At the r2SCAN+rVV10 level, a surface Cu atom (bonded to 9 Cu, and to Si of the adsorbate; level with the adsorbate-free surface's top heavy atom; one of 2 alike) beside reacted SiH2I2 (split into H2ISi (on Cu) and I (on Cu)) on adsorbate-free Cu (111) facet (surface coverage 1.14 nm⁻²) (remark: other products may be lower) shows a shortest Cu-Cu bond distance of 2.49 Å, a max. Cu-Cu bond distance of 2.54 Å and a Cu(surface)-Si(adsorbate) bond distance of 2.52 Å.